DFT (r2SCAN) gives SrTa2O6 (strontium metatantalate) in No. 12 a r²SCAN bandgap excluding SOC of 4.70 eV. Experiment gives SrTa2O6 (phase not stated) a band gap of 4.4 eV (powder).
r2SCAN+rVV10 predicts that BSeF in R3m has a closest B–F contact distance of 1.34 Å and a closest B–Se contact distance of 2.10 Å.
DFT (r2SCAN) predicts that Sc3NiSi2 in No. 62 has an imaginary part of the dielectric constant due to interband transitions at 0.5 eV of 49, an imaginary part of the dielectric constant due to interband transitions at 0.75 eV of 36, an imaginary part of the dielectric constant due to interband transitions at 1 eV of 35, an imaginary part of the dielectric constant due to interband transitions at 1.25 eV of 28, an imaginary part of the dielectric constant due to interband transitions at 1.5 eV of 22 and an imaginary part of the dielectric constant due to interband transitions at 2 eV of 15.
DFT (r2SCAN) predicts that Ca3Cu3(PO4)4 in No. 14 has an electron effective mass along b of 13 m_e.
DFT (r2SCAN) gives Rb4IrF10 in No. 87 a ρλ along the worst axis of 418 ×10⁻¹⁶ Ω m² and a transport spin polarization Pt of -100 %.
r2SCAN+U+rVV10 predicts that RbNaMnCl4 in P21/m has a Rb 4p PDOS per atom integrated over occupied states of 6.0, a mean energy of the filled rubidium 4p states measured from the valence band edge of -9.31 eV, a Mn 3d PDOS per atom integrated over occupied states of 5.2, a mean energy of the filled manganese 3d states measured from the valence band edge of -2.50 eV, a Cl 3p PDOS per atom integrated over occupied states of 5.7 and a mean energy of the filled chlorine 3p states measured from the valence band edge of -1.97 eV.
r2SCAN+U+rVV10 gives TlMnCrCl6 in P312 an abs(m_spin) on Mn (SOC) of 4.49 μB, an abs(m_spin) on Cr (SOC) of 2.76 μB and a spin contribution to the total magnetic moment with SOC of 8.00 μB per formula unit.
DFT (r2SCAN) gives NiCu4Au3 in No. 139 a lightness (L*) of 85, a redness (a*) of 0.00, a CIE 1976 b* coordinate of 8 and a chroma (C*ab) of 8.
r2SCAN+rVV10 gives Sr2AuAs in No. 225 a modulus of rigidity (G) of 30.3 GPa, a Young's modulus of 75.5 GPa, a Poisson ratio of 0.24, a density of 6.87 g/cm3, a bulk modulus of 49.1 GPa and an elastic anisotropy index Aᵁ of 0.49.
r2SCAN+rVV10 gives Ra2US6 in No. 137 a volume magnetization μ0M of 0.095 T.
DFT (r2SCAN) predicts that BiGaIr2S6 in No. 11 has an energy separation ΔE to the next valence band of 0.31 eV.
r2SCAN+rVV10 predicts that Tm(OH)2Cl in No. 62 has a hole effective mass along the c axis of 0.76 m_e, a hole effective mass along a of 3.3 m_e and a hole effective mass along b of 4.2 m_e.
r2SCAN+rVV10 shifted to the HSE06 gap gives C8H12Br4 in No. 14 a static refractive index n(0) of 1.75, an electronic contribution to the dielectric constant of 3.05, a real refractive index (589 nm) of 1.77, a double refraction at long wavelengths of 0.070, a birefringence at 589 nm of 0.076 and a Vd of 43.
DFT (r2SCAN) predicts that rock-salt silver monochloride in No. 225 has an elastic constant C11 of 70.2 GPa, an elastic constant C12 of 40.7 GPa and an elastic constant C44 of 5.6 GPa. When it is measured, the C11 is 59.2 GPa (rock-salt, single crystal, 300 K), the C12 is 36.2 GPa (single crystal, 293 K, ultrasonic) and the C44 is 6.25 GPa (NaCl structure, single crystal, 298 K).
r2SCAN+rVV10 predicts that C5H5BF3NO in P-1 has an elastic constant C11 of 21.6 GPa, an elastic constant C12 of 15.8 GPa, an elastic constant C13 of 6.5 GPa, an elastic constant C22 of 26.5 GPa, an elastic constant C23 of 6.8 GPa and an elastic constant C33 of 29.8 GPa.
r2SCAN+rVV10 predicts that Y2BiSe in No. 166 has a ρλ along the worst axis of 23.0 ×10⁻¹⁶ Ω m².
r2SCAN+U gives NiSb3(PO4)6 in No. 146 a logarithmic derivative of the magnetic moment with respect to volume of 0.02 and a bulk modulus of 72.5 GPa.
r2SCAN+U gives Ba3Cr(BO3)3 in No. 148 a total magnetic moment per atom of 0.19 Bohr magnetons per atom.
DFT (r2SCAN) gives LaRuIrSi2 in No. 119 a free-carrier plasma energy without interband screening of 4.26 eV, a minimum principal-axis bare plasma energy ħω_p,min of 3.37 eV, a lowest volume plasmon energy Ep of 15.50 eV, a solar energy absorption of an opaque layer of 50 %, a luminous transmittance T_lum for a 10 nm thin film of 30 % and a width of the energy range where the principal components of Re ε differ in sign of 0.00 eV.
r2SCAN+rVV10 gives C7H5BrO2 in P21/c a closest H–O contact distance of 0.98 Å, a closest C–H contact distance of 1.08 Å, a closest C–O contact distance of 1.22 Å, a shortest C–C bond length of 1.39 Å and a closest C–Br contact distance of 1.90 Å.
DFT (r2SCAN) gives Y3Ir2PdAl3 in No. 189 an optical absorption per unit volume of a small spherical particle in water between 400 and 700 nm of 14 μm²/μm³ and an optical absorption per unit volume of a small spherical particle in water between 700 and 1350 nm of 6.1 μm²/μm³.
r2SCAN+rVV10 predicts that Sb-121 Moessbauer spectrometry of BaEuMgSb2 in No. 36 has a mean IS (vs. InSb) of 1.32 mm/s.
r2SCAN shifted to the HSE06 gap gives KCu2(SO4)2(OH)2 in No. 12 a calculated E_onset − Eg of 0.00 eV, a direct absorption onset at α = 10 μm⁻¹ of 2.30 eV, a direct absorption coefficient at 589 nm of 0.00 per μm and an ideal solar cell efficiency for a 0.5 μm thick absorber with direct absorption only of 16.7 %.
r2SCAN with spin–orbit coupling predicts that InGaSeS in No. 164 has an Eg (r2SCAN+SOC) of 1.30 eV.